Calculated properties

| Compound | Space group | Theory | Result |
|---|---|---|---|
| D022 TaAl3 | I4/mmm, tetragonal | DFT-r2SCAN | flat-surface solar absorptance 48 %; plasmonic figure of merit −ε′/ε″ at 633 nm 0.00; power reflection coefficient at 633 nm 54 %; daylight transmission through a film of thickness 10 nm 15 % |
| TaO2I | Cmcm | DFT-HSE06 | calculated direct gap Eg^dir 1.85 eV |
| Tm2NiPd3In2 | Pn-3m, cubic | DFT-r2SCAN | average volume per atom 18.1 Å³ per atom |
| NaYOsH6 | F-43m, cubic | r2SCAN+rVV10 | average volume per atom 9.5 Å³ per atom |
| CsRbSnO3 | C2/c, monoclinic | DFT-r2SCAN | ω_max(Γ) without LO-TO splitting 659 1/cm; phonon frequency ω of the strongest Raman-active mode with 120 < ω < 400 cm⁻¹ 188 1/cm; differential Raman cross-section per unit volume of the most intense peak between 120 and 400 cm⁻¹ 57.2 10⁻⁹ per cm and steradian; total Raman dS/dΩ (non-LO modes, 120–400 cm⁻¹) 137.6 10⁻⁹ per cm and steradian; peak area of the strongest Raman mode in the 120–400 cm⁻¹ region normalized to the area of the entire spectrum 19 % |
| InGaTeO6 | P312, trigonal | DD-RSH-CAM with spin-orbit coupling | calculated band gap Eg 4.92 eV |
| Ta2NbN3S3 | Pmmn, orthorhombic | r2SCAN, averaged at 300 K | average hole effective mass 0.29 m0 |
| Ba2NBr | R-3m | DFT-r2SCAN | electronic dielectric permittivity εel (r2SCAN meta-GGA) 4.98 |
| CaIn2O4 | Fd-3m | DFT-r2SCAN | effective mass of electrons 0.32 m0 |
| K2Na(BF4)3 | P2_12_12_1, orthorhombic | HSE06, on the structure from r2SCAN+rVV10 | ion-clamped dielectric constant from the HSE06 hybrid functional 1.65 |
| Mo2SBr2 | Cmcm, orthorhombic | r2SCAN+rVV10 | vertical energy spacing from the valence band edge to the next band below 0.62 eV; minimum energy separation to the next conduction band for states near the CBM 0.10 eV; minimum splitting between the top two valence bands near the VBM 0.46 eV; magnitude of the exchange splitting of the conduction band edge 0.00 eV; energy separation between the VBM and the opposite-spin valence band edge 0.00 eV; avg. intralayer hole eff. mass 0.45 m0 |
| KB4N4 | P-6m2, hexagonal | DFT-r2SCAN | minimum principal-axis plasma energy ħω_p,min 1.02 eV; flat-surface solar absorptance 59 %; plasmonic figure of merit −ε′/ε″ at 532 nm 0.00; power reflection coefficient at 532 nm 14 %; visible light transmittance of a film 10 nm thick 92 %; polarization contrast in reflectance at 532 nm 42 points |